Task: estimate the RPBE//rev-vdW-DF2 result for MoOCl adsorbed on Mo/Si-terminated tetragonal MoSi2(110) (remark: the same calculation in rev-vdW-DF2 missed its lab check).
Answer: chemisorption or physisorption energy (negative if bound) -4.10 eV and ΔE_form (ref. Mo(s), HCl(g), H2O(g), H2(g)) -1.35 eV

Task: estimate the harmonic transition-state theory on r²SCAN+rVV10//rev-vdW-DF2 result for the reaction CH2CHC(O)CHC* + O* → CHCHC(O)CHC* + OH* on the Ru(0001) surface (remark: the same calculation in rev-vdW-DF2 missed its lab check on barriers).
Answer: log₁₀(k1/s⁻¹), forward step, per site with θ = 1 for each adsorbed reactant, T = 200 °C -5.1, log₁₀(k1/s⁻¹), forward step, per site with θ = 1 for each adsorbed reactant, T = 300 °C -1.9, log₁₀(k1/s⁻¹), forward step, per site with θ = 1 for each adsorbed reactant, T = 400 °C 0.3 and log10 of the reverse rate constant in s⁻¹ at 300 °C, per site at unit coverages 2.1